Within r²SCAN+rVV10, Ba6P2NS (P21/c) is found to have a mean Bader charge (Ba) of 1.20 e, a mean Bader charge (P) of -1.93 e, a mean Bader charge (N) of -1.86 e and a mean Bader charge (S) of -1.50 e.
Within r²SCAN+rVV10, orthorhombic Cs<sub>2</sub>AgVS<sub>4</sub> (Fddd) is found to have an electron density of states mass of 6.9 m_e, an effective density of conduction states at 300 K of 4.5e+20 per cm³, a distance to the next conduction band of 0.00 eV, a hole mass of 1.8 m_e, a hole density of states mass of 4.6 m_e and an effective density of valence states at 300 K of 2.5e+20 per cm³.
Within r²SCAN+rVV10, triclinic Cs<sub>2</sub>Li<sub>2</sub>SiSe<sub>4</sub> (P-1) is found to have a distance to the next valence band of 0.05 eV.
Within r²SCAN+U+rVV10, NaMo6Br13 (P-1) is found to have an effective density of valence states at 300 K of 7.1e+20 per cm³, a distance to the next valence band of its spin of 0.00 eV and a distance to the valence top of the other spin of 0.01 eV.